DFT results

Crystal  Symmetry  Method  Remark  Result
Ba2LaSbO6  No. 225  GGA-PBEsol  without LO-TO splitting  ω_max(Γ) 736 cm^-1
HgZn3SeTe3  No. 156  PBEsol+D3  -  E_form -0.19 eV/atom
MnCo5Pt2  No. 139  r2SCAN+rVV10  -  atomic volume 12.5 Å^3/atom
BaSr3Pd  No. 221  PET-OMAD-S (machine-learned potential)  -  atomic volume 43.7 Å^3/atom